- PbSnSSe (Pm), 2D form, number of layers: 2: rVV10 cleavage energy Ecl 0.6 J/m2
- NbW2 (10-10) surface (P-3m1), film 11.7 angstroms in thickness: rev-vdW-DF2 work function φ 4.4 eV
- VO3 (C2/m), P replacing O (site 3 of 6), 8.33% P doping: r2SCAN+D3(BJ)-ATM calculated E_gap (HOMO-LUMO) 0.000 eV
- Ni4CuIn (F-43m): rSCAN (remark: not the ground state; doubtful) density of states within about 0.4 eV of the Fermi energy 0.929 states/eV per atom